formula & symmetry & system & method & remark & result \\
\hline
an isolated pair of neutral Kr and Tl atoms & - & lowest electronic state found, spin-unrestricted & scalar-relativistic r2SCAN & - & 2M_S at R = 0.35 Å 3; 2M_S at R = 0.4 Å 5; 2M_S at R = 0.45 Å 3; 2M_S at R = 0.5 Å 3; 2M_S at R = 0.6 Å 3; 2M_S at R = 0.7 Å 3 \\
dissociative electron ionisation of isolated Co(CO)(NO)(N$_2$) (products: Co(CO)(NO), N$_2$⁺, 2 e⁻) & - & - & B2GP-PLYP-D3(BJ)//ωB97X-D3(BJ) & not checked against measurements & 0 K thermochemical threshold energy 16.21 eV \\
AlN & P6$_3$mc & inclusion of four cubically stacked layers on (0001), upper and lower faces combined & r2SCAN & - & dilatation normal to the fault plane 0.139 Å; electron potential-energy step across the fault, towards the cation face -1.146 eV \\
[CoCl$_4$(OH)]²⁻(aq) & - & trigonal bipyramidal, quintet & ωB97M-V/SMD//B3LYP-D4 with no outer waters & - & partial charge on Co from IAO population analysis 1.55 e; average IAO charge per Cl ligand -0.74 e; intrinsic atomic orbital (IAO) charge of the hydroxo ligand -0.58 e; highest IAO charge on any H atom 0.382 e; atomic spin population of cobalt 3.06 \\
Al$_2$O$_3$ on InGa$_3$Zn$_2$O$_8$ (both amorphous) & - & model's only O atom bonded to three Al and one Ga in the amorphous Al2O3 in a stack & PBEsol on HSE06 geometries & atoms' shifts narrowly missed their lab check; one small model of the interface; includes this model's interface dipole & initial-state contribution to the O 1s binding-energy shift, measured from the mean line inside amorphous InGa$_3$Zn$_2$O$_8$ -0.22 eV \\
Th segregant at the N-terminated Ir(111)/WC-type TaN(0001) coincidence interface & - & solute coverage 1 atom per 1.02 nm², 16:13 coincidence cell, 13.9° rotation, TaN strained 2.7% and 2.7% & PBEsol & the same calculation in r2SCAN missed its lab check; an idealized interface, with no sites tried inside the TaN; the fracture surfaces are metastable & free-surface minus interface segregation energy per solute atom (Rice-Wang, negative = embrittling), with the solute on the Ir fracture surface -0.38 eV \\
H$_2$O_ads → OH_ads + H_ads on aluminum-terminated Al$_3$Ti(110) & - & - & optB88-vdW//rev-vdW-DF2 & the same calculation in rev-vdW-DF2 missed its lab check & activation barrier relative to the adsorbed reactant 0.55 eV; transition-state energy referenced to the vapour-phase reactant 0.04 eV \\
aminated m-HfO$_2$(001) (3.8 μ-NH$_2$ and 3.8 μ-OH per nm²) & - & inhibitor layer of aniline (bound by aniline + NH2* → C6H6N* + NH3), surface cell area 1.06 nm², 0.9 molecules nm⁻² & r2SCAN+rVV10 & the slab has a lower form & absolute energy of the slab's highest occupied level (vs. vacuum) -5.32 eV; lowest unoccupied level of the slab relative to vacuum -2.16 eV \\